Simulation summary

1. tetragonal Sc$_{8}$Ta (I4/mmm, no. 139), (001)-oriented surface, 4.5 Å thick: SOGGA E$_{vac}$ − E$_{F}$ 3.07 eV
2. B$_{2}$LaRu$_{2}$, (010)-oriented film, around 9 Å in thickness: r2SCAN meta-GGA E$_{vac}$ − E$_{F}$ 3.91 eV